| compound | symmetry | system | theory | remark | result |
|---|---|---|---|---|---|
| ScHf2Cu9 | C2/m | - | DFT-HSE06 | - | density of states within about 0.4 eV of the Fermi level 0.598 states/eV per atom |
| MgTiFe<sub>4</sub> | F-43m | silver atom occupying a magnesium lattice site, substitution level 1/4 | DFT-PBEsol | doubtful | density of states within about 0.4 eV of the Fermi level 0.849 states/eV per atom; spin polarisation near the Fermi level 1.49 %; net spin moment of the cell 21.64 μB; largest spin moment on one atom 1.598 μB |
| NiBi<sub>2</sub>O<sub>6</sub> | P4<sub>2</sub>/mnm | - | DFT-r2SCAN | - | density of states within about 0.4 eV of the Fermi level 0.337 states/eV per atom; spin polarisation near the Fermi level -8.14 % |
| Ba<sub>2</sub>Au<sub>4</sub>AgSi<sub>3</sub> | P-4m2 | neutral antisite silver on the gold sublattice (site 2 of 3), supercell of 30 atoms | r2SCAN+SOC | - | density of states within about 0.4 eV of the Fermi level 0.386 states/eV per atom |
| Y<sub>6</sub>Ge<sub>2</sub>As<sub>3</sub>Se | P-1 | neutral antisite arsenic on the germanium sublattice, supercell of 36 atoms | r2SCAN+SOC | - | density of states within about 0.4 eV of the Fermi level 0.285 states/eV per atom |
| L10 NbIr | - | silver atom occupying a niobium lattice site, substitution level 1/16 | optPBE-vdW | - | density of states within about 0.4 eV of the Fermi level 0.852 states/eV per atom |
| Mn<sub>2</sub>Fe<sub>4</sub>PdNi<sub>5</sub> | P2/m | - | HSEsol | - | density of states within about 0.4 eV of the Fermi level 0.424 states/eV per atom; spin polarisation near the Fermi level -46.41 %; largest spin moment on one atom 3.815 μB |
| Hf<sub>2</sub>ZrTaS<sub>8</sub> | Cm | - | r2SCAN+rVV10 | - | density of states within about 0.4 eV of the Fermi level 0.275 states/eV per atom |
| Ba<sub>2</sub>SrAu | P4/mmm | neutral gold interstitial, supercell of 32 atoms | DFT-PBEsol | - | density of states within about 0.4 eV of the Fermi level 0.960 states/eV per atom |
| Mo<sub>3</sub>B<sub>2</sub> | P4/mbm | yttrium atom occupying a molybdenum lattice site (12-fold site), x_Y = 16.7% | SCAN+rVV10 | - | density of states within about 0.4 eV of the Fermi level 0.466 states/eV per atom |
| Nb<sub>7</sub>Rh | R-3m | neutral hydrogen in an interstitial position, supercell of 32 atoms | HSEsol | - | density of states within about 0.4 eV of the Fermi level 0.654 states/eV per atom |
| Pd<sub>3</sub>Cu<sub>5</sub> | Cmmm | - | HSEsol | - | density of states within about 0.4 eV of the Fermi level 0.252 states/eV per atom |
| Sc<sub>3</sub>Ir<sub>2</sub>Zn | P4/mmm | neutral antisite iridium on the scandium sublattice (14-fold site), supercell of 24 atoms | DFT-r2SCAN | - | density of states within about 0.4 eV of the Fermi level 0.398 states/eV per atom |
| Au<sub>3</sub>GaAl<sub>2</sub> | P2<sub>1</sub>/m | neutral aluminum interstitial, supercell of 24 atoms | DFT-r2SCAN | - | density of states within about 0.4 eV of the Fermi level 0.218 states/eV per atom |
| Ta4FeP | P4/mcc | Pt substituting for Fe, 1 in 4 | DFT-PBEsol | - | density of states within about 0.4 eV of the Fermi level 0.821 states/eV per atom |
| Mn<sub>4</sub>CrO<sub>8</sub> | C2/m | zinc atom occupying a manganese lattice site (site 2 of 3), substitution level 1/8 | DFT-PBEsol | not the ground state | density of states within about 0.4 eV of the Fermi level 0.389 states/eV per atom; spin polarisation near the Fermi level -4.40 %; net spin moment of the cell 29.32 μB; largest spin moment on one atom 3.702 μB |
| Ni<sub>8</sub>Cu<sub>2</sub>Au | C2/m | - | DFT-PBEsol | - | density of states within about 0.4 eV of the Fermi level 1.396 states/eV per atom; spin polarisation near the Fermi level -51.82 %; largest spin moment on one atom 0.588 μB; energy of mixing from Ni8Cu3 and Ni8Au3 in the C2/m structure -2.348 meV/atom |
| RuRhNiAl<sub>3</sub> | P4mm | - | vdW-DF3-opt2 | - | density of states within about 0.4 eV of the Fermi level 0.321 states/eV per atom |
| Mg<sub>3</sub>Co<sub>4</sub>Si<sub>4</sub> | I-43m | - | r2SCAN+SOC | - | density of states within about 0.4 eV of the Fermi level 0.407 states/eV per atom |
| ordered Si<sub>0.5</sub>Sn<sub>0.5</sub> | P2/m | - | DFT (LDA) | - | density of states within about 0.4 eV of the Fermi level 0.149 states/eV per atom |
| SrPt<sub>3</sub>Si<sub>2</sub> | P6/mmm | indium atom occupying a silicon lattice site, substitution level 1/12 | r2SCAN+rVV10+SOC | - | density of states within about 0.4 eV of the Fermi level 0.447 states/eV per atom |
| Rh<sub>3</sub>Sn | Fmmm | - | LDA (VWN) | - | density of states within about 0.4 eV of the Fermi level 1.103 states/eV per atom |
| MgY<sub>2</sub>Pd<sub>3</sub>Al<sub>4</sub> | P-4m2 | - | SOGGA11 | - | density of states within about 0.4 eV of the Fermi level 0.593 states/eV per atom |
| Hf<sub>6</sub>MnZn<sub>5</sub> | Immm | - | DFT-PBEsol | - | density of states within about 0.4 eV of the Fermi level 0.488 states/eV per atom |